rhombohedral Ga2Al2P3Sb (R3m), +2.25% shear, axes [0001] and [1-100] by GFN1-xTB (tight binding) => energy relative to the unstrained cell 0.992 meV/atom, shear stress 0.623 GPa
GaAl2As3 (P3m1), +1% biaxial strain in the (10-10) plane by r2SCAN => energy relative to the unstrained cell 2.178 meV/atom, mean in-plane stress, positive in tension 1.539 GPa
Ba4SrTe5 (R-3m), +3.6% uniaxial strain along [0001] by MS-PBEl => energy relative to the unstrained cell 5.782 meV/atom, uniaxial stress, positive in tension 1.243 GPa
Ba2LaNbO6 (C2/m), +2% uniaxial strain along [010], other dimensions held by r²SCAN+D3(BJ) => energy relative to the unstrained cell 3.947 meV/atom, uniaxial stress, positive in tension 3.873 GPa
trigonal NbTi3Sb2P2 (P3m1), ε = +3% along [0001], all other strain components zero by PET-OMat-S (machine-learned potential) => energy relative to the unstrained cell 8.408 meV/atom, uniaxial stress, positive in tension 4.888 GPa
trigonal TiMoGeC3 (P3m1), -1.6% (0001) biaxial strain by PET-MAD-S 1.6 (machine-learned potential) => energy relative to the unstrained cell 5.143 meV/atom, mean in-plane stress, positive in tension -4.395 GPa
NbAs (I41md), +2% biaxial strain in the (110) plane by HISS => energy relative to the unstrained cell 17.95 meV/atom, mean in-plane stress, positive in tension 8.030 GPa
monoclinic MgNbVO2F8 (Cm), +1.2% strain applied along the [100] axis by r²SCAN+D3(BJ) => energy relative to the unstrained cell 0.312 meV/atom, uniaxial stress, positive in tension 0.558 GPa
rhombohedral TeSe2 (R-3m), ε_biax = +3% in the (0001) plane, all other strains zero by rev-vdW-DF2 => energy relative to the unstrained cell 13.74 meV/atom, mean in-plane stress, positive in tension 2.502 GPa
chalcopyrite magnesium silicon nitride (I-42d), +1% (001) biaxial strain by PET-OMAD-S (machine-learned potential) => energy relative to the unstrained cell 1.097 meV/atom, mean in-plane stress, positive in tension 1.579 GPa
Sc4La3BiO12 (P1), +2% biaxial strain in the (001) plane by r2SCAN => energy relative to the unstrained cell 7.532 meV/atom, mean in-plane stress, positive in tension 4.346 GPa
tetragonal Al4P3As (P-4m2), +0.8% strain applied along the [100] axis by PET-OMat-S (machine-learned potential) => energy relative to the unstrained cell 0.478 meV/atom, uniaxial stress, positive in tension 0.910 GPa
tetragonal RbLiCl2 (P4/nmm), +1.6% strain applied along the [001] axis by r2SCAN => energy relative to the unstrained cell 0.803 meV/atom, uniaxial stress, positive in tension 0.601 GPa
rhombohedral Bi4SeTe5 (R-3m), -0.8% strain applied along the [1-100] axis by GFN1-xTB (tight binding) => energy relative to the unstrained cell 0.170 meV/atom, uniaxial stress, positive in tension -0.207 GPa
tetragonal Sn3GeO8 (P-4m2), -2% (110) biaxial strain by PET-OMat-S+D3(BJ) (machine-learned potential) => energy relative to the unstrained cell 6.076 meV/atom, mean in-plane stress, positive in tension -3.751 GPa
wurtzite cadmium(II) sulfide, ε = -1.5% along [1-100], all other strain components zero by r2SCAN => energy relative to the unstrained cell 1.876 meV/atom, uniaxial stress, positive in tension -1.277 GPa